* MnPd3Pt3 (space group R-3): r2SCAN meta-GGA density of electronic states at ε_F 1.16 per eV per atom
* Pb3CaI8 (space group R-3m): r2SCAN+rVV10 mean Ca Bader volume 14.7 Å^3, mean Pb Bader volume 26.7 Å^3, mean I Bader volume 50.5 Å^3
* AlNi6La2 (space group P-3m1): r2SCAN meta-GGA wavelength of the reflectance dip 410 nm, reflectance at the dip 47 %
* hafnium pyrophosphate (space group P2_1/c): r2SCAN meta-GGA energy spacing of the two uppermost valence bands 0.00 eV